| formula | system | method | remark | gas-phase electronic energy component of the Gibbs free energy of activation at 25 °C [kJ/mol] | continuum solvation contribution to ΔG‡ at 25 °C [kJ/mol] | zero-point vibrational energy (ZPVE) contribution to the Gibbs energy of activation at 25 °C [kJ/mol] | thermal enthalpy part of the Gibbs energy barrier at 25 °C [kJ/mol] | contribution of the entropy of activation to ΔG‡ at 25 °C (−TΔS‡) [kJ/mol] |
|---|---|---|---|---|---|---|---|---|
| aqueous-phase scission of the Si-C linkage by H$_3$PO$_4$ in the SiF$_3$-CH$_3$ cluster representing a low-κ SiCOH dielectric | with 3 extra explicit water molecules and 1 M etchant, via an associative route | ωB97M-V/SMD//B3LYP-D4 | this method missed its lab check | 35.8 | 64.0 | 1.4 | -4.6 | 64.5 |